Calculated properties

tetragonal MnCoNi4Al4 [P4mm], +1% equibiaxial strain in (001) by LDA → electronic DOS in a window of about ±0.2 eV centered on the Fermi energy 0.529 states/eV per atom, spin polarization near the Fermi level 7.06 %, largest on-site spin moment 3.078 μ_B
Nb7MoN8 [Pmm2] by PET-OMat-S (machine-learned potential) → E_f -0.96 eV per atom
Nb3CN2 [Pmmm] by r²SCAN → electronic DOS in a window of about ±0.4 eV centered on the Fermi energy 0.447 states/eV per atom
tetragonal ZrHfO4 [P-4m2], -1% equibiaxial strain in (001) by PBEsol → strain perpendicular to the (001) plane 0.451 %